DFT results

Calculations on a surface O atom (bonded to 3 Hf, and to Hf of the adsorbate; 1.2 Å below the adsorbate-free surface's top heavy atom) beside intact adsorbed HfCl4 on hydroxylated monoclinic HfO2(-111), with 2.3 terminal OH, 2.3 bridging OH and 2.3 H2O per nm² (coverage 0.76 per nm²) with PBEsol ΔSCF on r2SCAN+rVV10 geometries (remark: its lab check passed, but had no case like this; a bond of the surface opens) yield a core-level O 1s binding energy (from the vacuum level of the adsorbate-free surface, calibrated to one measured line) of 535.41 eV and a core-level O 1s binding-energy shift (relative to the substrate's own line) of 0.53 eV.

With HSE06 ΔSCF on r2SCAN+rVV10 geometries, we obtain for a surface O atom (bonded to Si, and to Al of the adsorbate; 0.4 Å below the adsorbate-free surface's top heavy atom) beside the adsorbed product of the step O-H* + (O)2AlMe* → (O)3Al* + CH4 (earlier: AlMe3 monomer binds at O-H and loses Me as CH4, then the grafted group loses Me as CH4 to another O-H) on am-SiO2 with a surface OH concentration of 4.1 per nm² (adsorption density 0.69 nm⁻²) (remark: its lab check passed, but had no case like this; one small patch, and a learned potential made the glass; the surface is metastable, as it has a lower form; the product may have lower forms) a core-level O 1s binding energy (from the vacuum level of the adsorbate-free surface, calibrated to one measured line) of 537.35 eV and a core-level O 1s binding-energy shift (relative to the substrate's own line) of -0.82 eV.